Calculated properties

DFT-r2SCAN run on OsYb₂LiO₆ (space group P2₁/c) finished: electron band mass = 14.00 m0
DFT-r2SCAN run on CuTmS₂ (space group Pnma) finished: electron effective mass for density of states calculations = 1.8 m0, effective density of states in the conduction band at room temperature = 6.2e+19 cm^-3, ΔE to next CB = 0.00 eV, hole effective mass mp* = 1.2 m0, m*_DOS,h = 1.1 m0, effective density of states in the valence band at room temperature = 3e+19 cm^-3
DFT-r2SCAN run on AgMgCe (space group P6̄2m) finished: mean Bader effective charge QB of Ce = 1.23 e, mean Bader effective charge QB of Mg = 1.11 e, mean Bader effective charge QB of Ag = -2.34 e
DFT-r2SCAN run on CuNi₃Sr₂As₄ (space group P4̄m2) finished: ħω_p = 3.85 eV, r.m.s. Fermi speed = 4.69 ×10⁵ m/s, bulk resistivity × electron mean free path = 16.8 ×10⁻¹⁶ Ω m², plasma frequency along the direction where it is lowest = 2.99 eV, maximum plasma frequency = 4.22 eV, electrical resistivity times electron mean free path (ρ·λ) for transport along the best axis = 14.0 ×10⁻¹⁶ Ω m²
DFT-r2SCAN run on Ni₂Sc₆Sb (space group Immm) finished: closest Ni–Ni contact distance = 2.45 Å, shortest Sc–Ni bond length = 2.50 Å, shortest Sc–Sb bond length = 2.89 Å
DFT-r2SCAN run on Sr2RhPtZn6 (space group Fm-3m) finished: average volume of strontium atoms by Bader partitioning = 21.2 Å^3, average volume of rhodium atoms by Bader partitioning = 23.3 Å^3, average volume of platinum atoms by Bader partitioning = 27.2 Å^3, average volume of zinc atoms by Bader partitioning = 21.5 Å^3
r2SCAN+rVV10 run on Sb₃O₆TeCl (space group Cm) finished: shortest O–Te bond length = 1.86 Å, shortest Sb–O bond length = 1.92 Å, shortest O–Cl bond length = 3.09 Å
r2SCAN+rVV10 run on PmTlGeS₄ (space group P2₁/m) finished: number of electrons in occupied 6s states per Tl atom = 1.9, centroid of the occupied Tl 6s PDOS (E_VBM = 0) = -3.73 eV, number of electrons in occupied 6p states per Tl atom = 0.8, number of electrons in occupied 5d states per Pm atom = 1.7, number of electrons in occupied 4s states per Ge atom = 1.1, centroid of the occupied Ge 4s PDOS (E_VBM = 0) = -9.92 eV